{"compound": "the first intermediate in the aqueous cleavage of the Sn-O bond of SnF3-OSi(OH)3 (a cluster model of a silicate of Sn) by HCl", "system": "3 further explicit waters, etchant at 1 mol/L, its parts already together, a path on which the metal first binds the new group; at this point: with the bond whole and a new group other than water on the metal", "method": "B3LYP-D4/C-PCM", "tin–oxygen separation along the bond to the leaving group [Å]": 2.016, "new Sn–Cl bond length [Å]": 2.397, "angle between the newly formed bond and the leaving-group bond [degrees]": 94}
{"compound": "second transition state in the aqueous cleavage of the Sn-O bond of Sn(OH)-OSnOH (a cluster model of SnO) by H2O2 (keeping its O-O bond)", "system": "3 further explicit waters, etchant at 1 mol/L, a path on which the metal first binds the new group; at this point: Sn-O forms and H transfer", "method": "B3LYP-D4/C-PCM", "tin–oxygen separation along the bond to the leaving group [Å]": 2.218, "imaginary-mode frequency ν_i (magnitude) [cm⁻¹]": 541, "internuclear distance of the nascent Sn–O bond [Å]": 2.732, "angle between the incoming and leaving groups at the reaction center [degrees]": 73}